Computed values

crystal & space group & theory & result \\
\hline
NiAu₃Zn₆ & P2₁/m & r2SCAN & formation energy -0.18 eV per atom \\
Y₃ScC₂ & C2/m & r2SCAN+rVV10 & magnetisation 0.052 T; spin polarisation at Fermi level -4 % \\